DFT results

formula & space group & functional & result \\
\hline
MnCrWO$_6$ & P$\bar{1}$, no. 2 & r2SCAN+U & Mn spin moment magnitude (with SOC) 3.47 μB; Cr spin moment magnitude (with SOC) 2.32 μB \\
Cu$_2$FeO$_4$ & Pm, no. 6 & r2SCAN+U & volume per atom 10.2 Å³/atom \\
BaCoRuO5 & P-1 & r2SCAN+U & modulus of elasticity in shear 54.6 GPa; modulus of elasticity 136 GPa; Poisson's coefficient ν 0.25; ρ 6.03 g/cm3; bulk modulus 76.5 GPa; elastic anisotropy (universal index) 1.9 \\
K$_3$TlPa$_2$Se$_6$ & C2/m, no. 12 & r2SCAN+rVV10 & volume per atom 31.2 Å³/atom \\